First-principles data

the reaction H2O* → OH* + H* on Ru(10-15) precovered with 1.2 DMBD per nm² (1.69 nm² cell, dmbd: 2,3-dimethylbutadiene) was studied in harmonic transition-state theory on optB88-vdW//rev-vdW-DF2 (remark: the same calculation in rev-vdW-DF2 missed its lab check on clean surfaces' barriers; any barrier to entering the layer is left out), where its log10 of the unblocked reaction probability per gas-surface encounter at 300 °C (no blocking by the layer) equals 0.0.